DFT (r2SCAN) gives a zirconium self-interstitial in monoclinic ZrO2 (in the q = 0 charge state) a Bader charge of Zr (one atom 0.0 Å from the defect's centre) of 1.55 e, a Bader charge of O (one atom 2.1 Å from the defect's centre) of -1.34 e, a Bader charge of O (mean over 2 atoms 2.2 Å from the defect's centre) of -1.37 e, a Bader charge of O (one atom 2.3 Å from the defect's centre, the lower in value of 2 sorts there) of -1.39 e, a Bader charge of O (one atom 2.3 Å from the defect's centre, the higher in value of 2 sorts there) of -1.33 e and a Bader charge of O (mean over 2 atoms 2.4 Å from the defect's centre) of -1.36 e.